First-principles data

With r²SCAN+rVV10, we obtain for a free-standing (101) slab of tetragonal (P42/nmc) HfO2 with 5 cation layers (indexed on a 3.6 × 3.6 × 5.2 Å cell, with 4 H2O taken up on each face per 45 Å² cell) (remark: not checked against measurements; it may have no barrier to the lower form; only metastable) an E_rel w.r.t. monoclinic P21/c bulk and H2O(g) at 0 K of 40.5 meV per cation and an excess energy over the most stable geometry identified for the same slab of 4 meV per cation.

Calculations on an isolated slab with 2 metal-atom layers built from bulk ferroelectric Pca21 Hf0.5Zr0.5O2 in the (010) orientation (polar axis c, Hf and Zr in alternate planes, with 2 H2O taken up on each face per 27 Å² cell) with r²SCAN on r²SCAN+rVV10 geometries (remark: not checked against measurements) yield an E_rel w.r.t. monoclinic P21/c bulk and H2O(g) at 0 K of -52.6 meV per cation and an energy of the parent bulk crystal relative to the bulk monoclinic (P21/c) phase of 54.6 meV per cation.

Calculations on a freestanding (111)-oriented monoclinic ZrO2 (P21/c) thin film with a thickness of 5 cation layers (with 2 H2O taken up on each face per 49 Å² cell) with r²SCAN+rVV10 (remark: not checked against measurements) yield an E_rel w.r.t. monoclinic P21/c bulk and H2O(g) at 0 K of 145.3 meV per cation.